Calculated properties

Calculations on InAl₂RhMg₂ [C2/m] with PET-MAD-S 1.6 (machine-learned potential) (remark: doubtful: the cell and its end members may not have kept one structure) yield a ΔH_mix relative to Mg₂RhAl₃ (R3̄m) and Mg₂RhIn₃ (R3̄m) of 18.20 meV per atom.